Computed values

Mg₅Ba (#191) by the RPA on formation and cohesion (on PBEsol's orbitals) => RPA formation energy -0.08 eV atom⁻¹, cohesive energy in the random-phase approximation 1.52 eV atom⁻¹